trigonal Ag3LaAs2 (space group P-3m1, No. 164) | PBEsol | mean atomic volume: 20 A^3/atom
Cd2SnO4 (space group Pbam) | r2SCAN+rVV10 (remark: doubtful: it includes the strain energy of another functional's geometry) | formation energy per atom: -1.7 eV/atom
orthorhombic Mg3NiO4 (space group Cmmm, No. 65) | HSE06 | ρ: 4.408 g/cm³ | average nearest-neighbor distance ⟨d_NN⟩: 2.091 Å | a: 5.921 Å | b-axis length: 8.381 Å | unit-cell parameter c: 2.970 Å | avg. NN distance at the Ni site (6 neighbors): 2.105 Å
monoclinic Hf2CoSi2 (space group C2/m, No. 12) | TM | D(E) averaged from about 0.2 eV below to about 0.2 eV above E_F: 0.636 states/eV per atom